Simulation summary

Within PBE+rVV10L, the (100) surface of tetragonal Pd₂SrAs₂ (space group I4/mmm) (8.9 Å thick) is found to have a work function φ of 4.03 eV. A 2D sheet of monoclinic NbHfS₄ (space group P2/m) (1-layer slab) was studied in LDA, where its work function φ equals 5.61 eV. Within PBE, the (010) surface of orthorhombic NiPtGe (space group Pmmn) (11.0 Å thick) is found to have a work function φ of 4.90 eV. The (112̄0) surface of trigonal Si₂CGe (space group P3m1) (5.1 Å thick) was studied in PBE, where its work function φ equals 4.84 eV. Within PBE, the (100) surface of monoclinic MoTaGe₂Si₂ (space group C2/m) (16.3 Å thick) is found to have a work function φ of 4.09 eV. Within PBEsol, the (110) surface of cubic TiSi (space group Fm3̄m) (9.0 Å thick) is found to have a work function φ of 4.54 eV. Within PBE, a (110) slab of AlFe (roughly 8 angstroms thick) is found to have a work function φ of 4.55 eV. Within PBE, a neutral Zr monovacancy (VZr) in a sheet of TiZr₂Se₆ (supercell of 36 atoms) is found to have a work function φ of 5.97 eV. The (110) surface of tetragonal NiW (space group P4/mmm) (9.4 Å thick) was studied in PBE, where its work function φ equals 4.39 eV. Within optB86b-vdW, a 2D sheet of trigonal HfSTe (space group P3m1) (2-layer slab) (remark: doubtful) is found to have a work function φ of 4.80 eV. The (100) surface of CrB-type SrSi (space group Cmcm) (7.2 Å film) was studied in PBE, where its work function φ equals 3.34 eV. The (010) surface of orthorhombic Zr₂HfCN₂ (space group Immm) (4.6 Å thick) was studied in PBE, where its work function φ equals 2.49 eV. Measurements on Ga (Cmce) find a work function of 4 eV. The (010) surface of alpha-Ga (7.6 Å thick) was studied in r2SCAN+D3(BJ), where its work function φ equals 4.53 eV. Within PW91, the (001) surface of Ti4NbN5 (space group Immm) (7.6 Å film) is found to have a work function φ of 2.84 eV. The (100) surface of Cu2TlSe2 (space group I4/mmm) (7.6 Å film) was studied in r2SCAN, where its work function φ equals 5.17 eV. The (001) surface of SrSi2 (space group P4132) (6.5 Å film) was studied in HSE06 (remark: doubtful), where its work function φ equals 3.48 eV.